Within GGA-PBEsol, the (010) face of monoclinic Hf₂ZrTiN₄ [C2/m] (t_film = 6.3 Å) is found to have a surface energy of 3.0 J/m2.
The (112̄0) face of trigonal Mg₂CdHgTe₄ [P3m1] (t_film = 11.4 Å) was studied in r2SCAN meta-GGA, where its surface energy equals 0.3 J/m2.
The (110) face of monoclinic HfNb₂Mo₈ [C2/m] (t_film = 9.3 Å) was studied in r2SCAN meta-GGA, where its surface energy equals 3.2 J/m2.
The (001) face of tetragonal MgCd₄O₅ [I4/m] (t_film = 9.2 Å) was studied in r²SCAN+D3(BJ) (remark: doubtful: it includes the strain energy of another functional's geometry), where its surface energy equals 1.0 J/m2.
The (001) face of orthorhombic Ca₂MgO₃ [Immm] (t_film = 19.5 Å) was studied in r2SCAN meta-GGA, where its surface energy equals 1.6 J/m2.
The (110) face of orthorhombic NbReS₂Te₂ [Imm2] (t_film = 10.2 Å) was studied in GGA-PBEsol, where its surface energy equals 0.6 J/m2.
Within SevenNet-l3i5 (machine-learned potential), the (001) face of orthorhombic Ti₃Ni [Cmcm] (t_film = 4.1 Å) is found to have a surface energy of 1.2 J/m2.
Within DFT-LDA, the (110) face of half-Heusler NaCdAs (t_film = 4.6 Å) is found to have a surface energy of 0.5 J/m2.
Within GGA-PBEsol, the (112̄0) face of rhombohedral Ta₃WC₃ [R3m] (t_film = 4.6 Å) is found to have a surface energy of 3.5 J/m2.
The (100) face of orthorhombic PdAg₃ [Pmmn] (t_film = 11.6 Å) was studied in HSE06 hybrid DFT (remark: doubtful: it includes the strain energy of another functional's geometry), where its surface energy equals 0.9 J/m2.
The (110) face of half-Heusler LiZnAs (t_film = 12.5 Å) was studied in GGA-PBEsol, where its surface energy equals 0.6 J/m2.
When Fe (Im-3m) is measured, the mean surface energy is 2.1 J/m² (generally measured just below the melting point). The (111) surface of Fe [Fm-3m] (9.8 Å film) was studied in GGA-PBEsol (remark: doubtful), where its surface energy equals 3.0 J/m2.
The (010) surface of TaNbAsP [Cm] (8.4 Å film) was studied in PET-OMAD-S (machine-learned potential), where its surface energy equals 2.6 J/m2.
The (101̄0) face of trigonal Mg₃RhAg₂ [P3̄m1] (t_film = 7.8 Å) was studied in GGA-PBEsol, where its surface energy equals 1.3 J/m2.
Within r²SCAN+rVV10, the (100) face of tetragonal NiHfAs₂ [P4/nmm] (t_film = 9.5 Å) is found to have a surface energy of 1.5 J/m2.
The (110) surface of Sc5Sb4S [I4/mmm] (11.4 Å film) was studied in HSE06 hybrid DFT (remark: doubtful: it includes the strain energy of another functional's geometry), where its surface energy equals 0.5 J/m2.
Within r2SCAN meta-GGA, the (001) face of tetragonal AgSn₄Sb₅ [I4/mmm] (t_film = 15.0 Å) is found to have a surface energy of 0.3 J/m2.
Within SevenNet-0 (machine-learned potential), the (110) face of tetragonal VIr₃In₂ [P4/mmm] (t_film = 4.1 Å) is found to have a surface energy of 1.3 J/m2.
Within mBEEF, the (10-10) surface of ScOsGe [P-62m] (6.0 Å film) (remark: doubtful: it includes the strain energy of another functional's geometry) is found to have a surface energy of 2.3 J/m2.
Within r2SCAN meta-GGA, the (112̄0) face of rhombohedral BaMgCu₂ [R3̄m] (t_film = 6.8 Å) is found to have a surface energy of 0.7 J/m2.
The (110) face of cubic HfCoNiGa [F4̄3m] (t_film = 6.3 Å) was studied in PET-OMat-S (machine-learned potential), where its surface energy equals 1.7 J/m2.
Within HSE06 hybrid DFT, the (100) face of tetragonal Rh₃In [I4/mmm] (t_film = 5.9 Å) (remark: doubtful: it includes the strain energy of another functional's geometry) is found to have a surface energy of 2.1 J/m2.
Within r2SCAN meta-GGA, the (10-10) surface of Au6GeBi2 [P-3m1] (10.1 Å film) (remark: doubtful: it includes the strain energy of another functional's geometry) is found to have a surface energy of 0.5 J/m2.
The (010) face of monoclinic CsPdTe [C2/m] (t_film = 9.1 Å) was studied in DFT-LDA (remark: doubtful: it includes the strain energy of another functional's geometry), where its surface energy equals 0.7 J/m2.
Within GGA-PBEsol, the (110) face of tetragonal Ta₄Ru₃Al [P4/mmm] (t_film = 4.2 Å) is found to have a surface energy of 2.4 J/m2.
Within PET-MAD-S 1.6 (machine-learned potential), the (110) face of monoclinic Pd₅Ge [C2/m] (t_film = 8.9 Å) is found to have a surface energy of 1.4 J/m2.
The (112̄0) face of hexagonal BaCaAs₂ [P6̄m2] (t_film = 7.1 Å) was studied in DFT-LDA (remark: doubtful: it includes the strain energy of another functional's geometry), where its surface energy equals 0.9 J/m2.
The (110) face of tetragonal Hf₅Fe₄Zn [P4/mmm] (t_film = 8.8 Å) was studied in PET-OMat-S (machine-learned potential), where its surface energy equals 1.9 J/m2.
Within GGA-PBEsol, the (10-11) surface of Mg3Ni2In2 [R-3m] (11.5 Å film) (remark: doubtful: the cells may differ in a second way, such as a distortion that only some of them made, so their differences needn't come from the stated change) is found to have a surface energy of 1.0 J/m2.
The (101̄0) face of hexagonal Zr₂VFe₃ [P6₃/mmc] (t_film = 8.7 Å) was studied in r2SCAN meta-GGA (remark: doubtful), where its surface energy equals 2.2 J/m2.
The (112̄0) face of trigonal InAl₂PSb₂ [P3m1] (t_film = 10.7 Å) was studied in DFT-LDA, where its surface energy equals 0.5 J/m2.
The (001) face of monoclinic ZrTiC [C2/m] (t_film = 10.8 Å) was studied in vdW-DF-cx (remark: doubtful: it includes the strain energy of another functional's geometry), where its surface energy equals 2.8 J/m2.